Calculated properties

Q: What does r²SCAN give for Hg₃HfSe₂F₆ [P3̄m1, No. 164]?
A: The average QTAIM atomic volume of Hg is 23.6 Å^3, the average QTAIM atomic volume of Hf is 9.8 Å^3, the average QTAIM atomic volume of Se is 29.0 Å^3 and the average QTAIM atomic volume of F is 15.5 Å^3.